First-principles data

- (0001)-oriented β-Si$_{3}$N$_{4}$ with surface concentrations of 6.0 × 10¹⁴ NH$_{2}$/cm² and 6.0 × 10¹⁴ NH/cm², C atom (in C6H18HfN3; bonded to 2 H, N and C; one of 2 alike) of the adsorbed product of the step N-Hf(NEtMe)3* + NH3 → N-Hf(NH2)(NEtMe)2* + HNEtMe (earlier: Hf(NEtMe)4 binds at N-H and loses NEtMe as HNEtMe), θ = 0.67 nm⁻²: HSE06 ΔSCF on r²SCAN+rVV10 geometries (remark: its lab check passed, but had no case like this; the product may have lower forms) C 1s BE (vs. E$_{vac}$ of the adsorbate-free surface, one-point calibration to experiment) 289.19 eV
- bixbyite In$_{2}$O$_{3}$, S$_{\mathrm{O}}$ defect, charge 0, atom: In with 5 O at 2.10 to 2.29 Å and 1 S at 2.49 Å, 2.5 Å from the defect: r2SCAN meta-GGA QTAIM atomic charge of In in the ground state 1.85 e, Bader charge difference Δq of In (defective minus pristine crystal) -0.08 e
- RuSb (Pnma), r2SCAN structure, axes b < a < c: r²SCAN + Boltzmann transport with a constant mean free path (remark: not checked against measurements) transverse ordinary magnetoresistance Δρ/ρ$_{0}$ (three-axis mean, B × mean free path = 100 T·nm) 1.3 %, transverse ordinary magnetoresistance Δρ/ρ$_{0}$ (three-axis mean, B × mean free path = 1000 T·nm) 32 %, longitudinal orbital magnetoresistance Δρ/ρ at Bℓ = 100 T nm, averaged over three axes 0.58 %, longitudinal orbital magnetoresistance Δρ/ρ at Bℓ = 1000 T nm, averaged over three axes 15 %
- one palladium atom on an unsupported, defect-free monolayer of 1T-ZrS$_{2}$: RPBE on r²SCAN+rVV10 geometries (remark: not checked against measurements; may not be converged) barrier to cross the sheet from its landing position 2.54 eV
- amorphous Al$_{2}$O$_{3}$ with 7.2×10¹⁴ OH/cm², reaction O-H* + Mo(NMe2)4 → O-Mo(NMe2)3* + HNMe2 (Mo(NMe2)4 = tetrakis(dimethylamido)molybdenum) at a full inhibitor layer of bis(dimethylamino)dimethylsilane (bound by SiMe2(NMe2)2 + H* → SiC4H12N* + C2H7N; 1.8 per nm²), less one molecule per cell,, surface cell area 1.11 nm², p = 10 Pa: transition-state theory on optB88-vdW//r²SCAN+rVV10 (remark: not checked against measurements; its electronic state is in doubt; one patch of a glass that a learned potential made; the slab has a lower form; with estimated vibrations) Arrhenius activation energy for product desorption into the gas phase at 250 °C 0.93 eV, log10 of the desorption rate constant of the gaseous product in s⁻¹ at 250 °C 9.8
- hexafluoroacetylacetone (enol) adsorbed on bare C54-TiSi2(001), coverage 0.64 per nm², intact: r²SCAN+rVV10 (remark: the thin slab distorts; the surface is metastable, as it has a lower form) surface preparation energy (distortion to the adsorption geometry) 0.36 eV, distortion energy of the adsorbate, E$_{dist}$,ads 4.21 eV, interaction energy between the deformed adsorbate and the deformed surface -7.92 eV, nonlocal correlation contribution to the adsorption energy (dispersion) -0.59 eV
- CH$_{3}$CH(CH$_{3}$)CH$_{3}$* → CH$_{3}$C(CH$_{3}$)CH$_{3}$* + H* on the N-terminated ε-TaN(10$\bar{1}$1) surface: harmonic transition-state theory on rev-vdW-DF2 (remark: this method missed its lab check on barriers) log10 of the rate constant of the forward reaction in s⁻¹ at 200 °C 8.3, log10 of the rate constant of the forward reaction in s⁻¹ at 300 °C 9.0, log10 of the rate constant of the forward reaction in s⁻¹ at 400 °C 9.5, log10(k$_{rev}$/s⁻¹) at 300 °C, per site at unit coverages 4.2, common logarithm of the reaction probability per molecule striking the surface from the gas at 300 °C -1.3
- gas-phase reaction Rh(iPr-amd)(C2H4)2 + NH3 → Rh(NH2)(C2H4)2 + HiPr-amd, iPr-amd: N,N'-diisopropylacetamidinato: transition-state theory on ωB97M-V//PBE0-D3(BJ) (remark: not checked against measurements; the saddle lies below the separated products; the barrier from the reactants' complex may be much higher) log10 of the effective first-order rate constant in s⁻¹ for 100 Pa of coreactant at 200 °C -3.7, log10 of the effective first-order rate constant in s⁻¹ for 100 Pa of coreactant at 300 °C -1.3, log10 of the effective first-order rate constant in s⁻¹ for 100 Pa of coreactant at 400 °C 0.3
- near-interfacial V_O defect with one N atom added, a-HfO$_{2}$ on a-InGaZn$_{4}$O$_{7}$, at a depth of 2.7 Å in amorphous InGaZn$_{4}$O$_{7}$ from interface 1: HSE06 hybrid DFT (remark: one site in one model) net spin moment, q = +1 0.00 μ_B, d(N–O), shortest bond of the N atom, q = +1 1.495 Å, IAO-based partial atomic charge on N at total charge +1 -0.87 e
- the reaction NBN* → BN* + N* on Ru(10-15): optB88-vdW//rev-vdW-DF2 (remark: the same calculation in rev-vdW-DF2 missed its lab check; the barrier may be too low, as DFT didn't follow the whole path) forward activation barrier from the adsorbed reactant 1.18 eV
- reaction 3 IrCl(CO)3(g) + 13/4 Si2H6(g) → Ir3Si5(s) + 3/2 SiCl2(g) + 9 CO(g) + 39/4 H2(g): r²SCAN+rVV10//rev-vdW-DF2 (remark: this method missed its lab check, putting depositions too far uphill) electronic contribution to the reaction energy -0.36 eV, reaction free energy at 200 °C with each gas at 1 bar -9.07 eV, reaction free energy at 300 °C with each gas at 1 bar -10.69 eV, reaction free energy at 400 °C with each gas at 1 bar -12.32 eV
- two-atom system of uncharged Ni and Kr in free space, lowest state identified, atoms colliding head-on, vs. initial relative kinetic energy: scalar-relativistic CCSD(T) (remark: not checked against measurements) internuclear separation at closest approach for E = 3000 eV 0.4042 Å
- substitutional F on the O site in amorphous In-Ga-O (In:Ga = 1:2), parent site O, CN = 3: Ga (1.82 Å), In (2.10 Å), In (2.21 Å): r2SCAN meta-GGA (remark: a learned potential made the glass; not checked against measurements; one site in one model; includes a lasting rearrangement of the glass) (+1/-1) level's depth below the conduction band minimum -0.59 eV
- amorphous In-Ga-Zn oxide (In:Ga:Zn = 3:2:1), O atom (bonded to 2 In, 1 Ga and 1 Zn; 3.29 Å from the defect) at an O vacancy (charge 0; the missing O was bonded to 2 In and 2 Ga; nearest metals In at 1.9 Å, Ga at 2.2 Å, In at 2.3 Å, Ga at 2.4 Å and In at 2.9 Å): HSE06 on r²SCAN geometries (remark: such values missed their lab check; a learned potential made the glass) ¹⁷O quadrupole coupling constant (C_Q) -3.53 MHz
- chlorine-covered germanium (001) 2×1 surface, reaction P(SiH3)3(g) + Cl* → P(SiH3)2* + SiH3Cl(g) (exchange with a surface group; the two bonds swap partners) at a surface Ge atom, surface supercell of 2.56 nm²: transition-state theory on ωB97M-V//r²SCAN+rVV10 (remark: not checked against measurements) log10 of the rate in s⁻¹ per unoccupied site for gas-phase reactant at 1 Torr crossing the barrier at 300 °C -3.1, log10 of the rate in s⁻¹ per unoccupied site for gas-phase reactant at 1 Torr crossing the barrier at 400 °C -2.8, log10 of the rate in s⁻¹ per unoccupied site for gas-phase reactant at 1 Torr crossing the barrier at 500 °C -2.6, log10 of the surface reaction rate constant in s⁻¹, starting from the adsorbed state, at 300 °C 5.4, log10 of the surface reaction rate constant in s⁻¹, starting from the adsorbed state, at 400 °C 6.2, log10 of the surface reaction rate constant in s⁻¹, starting from the adsorbed state, at 500 °C 6.8
- ion-pair production in the gas phase (e + TeOCl$_{2}$ → TeCl$_{2}$⁺ + O⁻ + e): r²SCAN-D4//ωB97X-D3(BJ) (remark: not checked against measurements) thermodynamic threshold (T = 0 K) 11.11 eV